{"formula": "amorphous InGaZnO4 quenched at 270 K/ps", "case": "O atom (bonded to 1 In, 1 Ga and 2 Zn at 1.89 to 2.36 Å), pristine structure from quench run 1", "xc": "LAK on r2SCAN geometries", "remark": "such values missed their lab check; a learned potential made the glass", "¹⁷O quadrupolar coupling constant C_Q [MHz]": -2.22}
{"formula": "RhH(PF3)3* → RhH(PF3)2* + PF3* on Si-terminated RhSi(011) (MnP type, lattice parameters b < a < c)", "xc": "harmonic transition-state theory on RPBE//rev-vdW-DF2", "log₁₀ of the forward rate constant k_f (s⁻¹) at 200 °C": 7.1, "log₁₀ of the forward rate constant k_f (s⁻¹) at 300 °C": 8.0, "log₁₀ of the forward rate constant k_f (s⁻¹) at 400 °C": 8.6, "lg(k_rev/s⁻¹) at 300 °C, site-normalised, unit coverages": 2.4}
{"formula": "CH3CH(CH3)OH adsorbed on Si/Ti-terminated C54-TiSi2(131) (axes a < b < c)", "xc": "rev-vdW-DF2", "remark": "this method missed its lab check on binding energies", "harmonic-oscillator adsorption free energy at 10 Pa, 200 °C [eV]": -0.24, "harmonic-oscillator adsorption free energy at 10 Pa, 300 °C [eV]": 0.00, "harmonic-oscillator adsorption free energy at 10 Pa, 400 °C [eV]": 0.24}
{"formula": "surface obtained from bare rutile TiO2(110) by removing 1.7 O per nm² and incorporating 2 F for every O lost", "case": "in-plane supercell area: 1.15 nm2", "xc": "HSE06//r2SCAN+rVV10", "remark": "a rebuilt layer, which a real surface needn't reach; sensitive to the slab's thickness", "valence band edge of the top half of the slab, referenced to the vacuum level [eV]": -9.11, "E_CBM − E_vac for the slab's top half [eV]": -5.39}
{"formula": "the reactant complex of the gas-phase ligand exchange TaBr5 + AlH(CH3)2 → TaHBr4 + Al(CH3)2Br", "case": "singlet", "xc": "ωB97X-D3(BJ)", "S_rel (298 K, 1 bar, separated reactants as zero) [J/(mol K)]": -190.2, "Ta···C separation in the additional bonding contact between the reactants [angstrom]": 2.37, "Mayer bond order of the extra tantalum–carbon bond connecting the two reactant fragments": 0.66, "Ta···H separation in the additional bonding contact between the reactants [angstrom]": 2.29, "Mayer bond order of the extra tantalum–hydrogen bond connecting the two reactant fragments": 0.12, "Σq_Hirshfeld (atoms of reactant 1) [e]": 0.05}
{"formula": "Cl-loss channel forming CClI⁻ in DEA to gaseous CCl2I", "xc": "ωB97M-V//ωB97X-D3(BJ)", "remark": "not checked against measurements", "E_th (thermochemical, 0 K) [eV]": 1.11}
{"formula": "added carbon atom in amorphous Ta4N5", "case": "average over simulation cells, zero-point energy not included", "xc": "PBEsol on rescaled r2SCAN geometries", "remark": "not checked against measurements; the glass itself settled at a site, which makes this unsure; for H in metallic glasses such barriers are mostly above the measured ones; a learned potential made the glass", "E_a for diffusion [eV]": 3.11}
{"formula": "Ru(CH2CHCHCH2) adsorbate on Ru(0001)", "xc": "rev-vdW-DF2", "minimum Ru-Ru bond length between adsorbate and surface [angstrom]": 2.33, "d(C_ads–Ru_surf), shortest [angstrom]": 2.21, "intramolecular C–H bond length of the adsorbed species [angstrom]": 1.14, "maximum Ru-C bond length within the adsorbate [angstrom]": 2.27, "largest C-C bond length inside the adsorbate [angstrom]": 1.48}
{"formula": "ZrAl", "sg": "Cmcm", "case": "jump of one matrix aluminum atom into an adjacent vacant aluminum site, hop length 4.28 Å, hop vector (1, -0.14, 0.5) in units of the lattice vectors a, b, c", "xc": "r2SCAN + a wind-force scattering model", "remark": "this method missed its lab check; not relaxed in its magnetic state; may depend on the cell's size; another atom leaves its site on the way; its sign is often wrong in transition metals", "wind effective valence times resistivity, K, with the current parallel to the atomic jump (negative sign for a wind force along the electron flow) [μΩ-cm]": -94, "electromigration wind-force coefficient K, Z*_wind × ρ, with j ∥ a (negative = force in the direction of electron flow) [μΩ-cm]": -77, "K (= ρ·Z_wind, j ∥ c, negative along the electron flow) [μΩ-cm]": -161}
{"formula": "gaseous MoF5(SH)", "case": "name: pentafluoro(sulfanyl)molybdenum", "xc": "ωB97M-V//ωB97X-D3(BJ)", "ΔE_relax (cation, neutral geometry → rearranged cation geometry) [eV]": -1.39, "ΔE_relax (anion, neutral geometry → anion geometry) [eV]": -0.74}
{"formula": "Si vacancy with added 4 H near the interface of SiO2 on Si(001) (model 3)", "case": "at a depth of 3.4 Å in the Si from interface 1", "xc": "HISS", "remark": "one site in one model; shallow levels aren't counted", "stable charge q for E_V ≤ E_F ≤ E_C of Si [e]": 0.00}
{"formula": "reaction between CH3COOH and SiF(OH)2(OSiH3) in aqueous solution giving SiF(OH)2(OC(O)(CH3)) and SiH3(OH)", "case": "undissociated species, c = 1 mol/L, pure H2O as implicit solvent only", "xc": "PBE0-D3(BJ)/SMD//B3LYP-D4", "remark": "checked against only a few measurements", "reaction free energy at 25 °C [kJ/mol]": 33.0}
{"formula": "individual Y atom on a free-standing 1H-WS2 membrane with a single-atom W vacancy", "xc": "rev-vdW-DF2 on r2SCAN+rVV10 geometries", "remark": "not checked against measurements; a trap on the path costs more to leave; leaving the opening costs more", "permeation barrier across the sheet, referenced to the landing site [eV]": 0.19}
{"formula": "single gas-phase pair of neutral Al and V atoms", "case": "spin treatment: unrestricted, state: lowest found", "xc": "scalar-relativistic PBE0", "remark": "unlike r2SCAN's", "difference between the numbers of majority- and minority-spin electrons at 0.8 Å": 2}
{"formula": "gas-phase dissociative ionization e⁻ + ZnMe(OMe) → ZnMe⁺ + OCH3 + 2 e⁻", "xc": "ωB97M-V//ωB97X-D3(BJ)", "remark": "not checked against measurements", "E_th (thermochemical, 0 K) [eV]": 10.92}
{"formula": "H3PO4-aided Si-O hydrolysis step in aqueous etching of Hf silicate (cluster model Si(OH)3-OHf(OH)3)", "case": "1 M etchant, 3 more waters treated explicitly, associative channel", "xc": "r2SCAN-D4/SMD//B3LYP-D4", "remark": "this method missed its lab check; in ωB97M-V/SMD it lies below a neighboring minimum, so is no barrier from that side; includes the metal's uptake of water; the metal may hold too few waters; forms with a further bridge, which can be much lower, were left out", "ΔG‡ for Si-O bond cleavage via TS3 measured from the separated reactants at 25 °C [kJ/mol]": -2.6}